Computed values

According to hybrid DFT (HSE06), an O interstitial (O(i)) in tetragonal GaAlSb2 (gallium aluminum antimonide) (P-4m2) (atomically ordered alloy) has a shortest O–Al separation, defect charge 0 of 1.69 Å and a shortest O–Al separation, defect charge -2 of 1.81 Å.